* Cu2 P1 Pt2 (Ccc2, no. 37): DFT-r2SCAN avg. Bader charge (Pt) -0.37 e, avg. Bader charge (Cu) 0.40 e, avg. Bader charge (P) -0.07 e
* Ni2 Pt1 Zn4 (I4/mmm, no. 139): DFT-r2SCAN electronic density of states at the Fermi level N(EF) 0.28 per eV per atom